freestanding (011)-oriented ZrO₂ thin film 8 cation layers thick, cut from the ferroelectric orthorhombic Pca2_1 phase, top and bottom surfaces each with 1 adsorbed H₂O per 38 Å² cell, polar direction c
functional: r2SCAN on r2SCAN+rVV10 geometries
remark: the same calculation in r2SCAN+rVV10 missed its lab check; includes the effect of the field from its faces' net charge; the bare film is only metastable; it may have no barrier to the lower form; only metastable
energy change from the bare film (per H2O taken up, negative if favorable): -1.825 eV

freestanding (001)-oriented Hf₀.₅Zr₀.₅O₂ thin film 6 cation layers thick, cut from the ferroelectric orthorhombic Pca2_1 phase, polar axis along c, alternating Hf/Zr layers, 1 OH⁻ added to the positive face and 1 H⁺ to the negative face per 1×2 cell (53 Å²)
functional: one-shot HSE06 on r2SCAN+rVV10 orbitals and geometries
remark: not checked against measurements; includes the effect of the field from its faces' net charge; rough, as the bare film leaves this phase
energy change from the bare film (per pair of charges put on the faces, taking up H2O, negative if favorable): 0.560 eV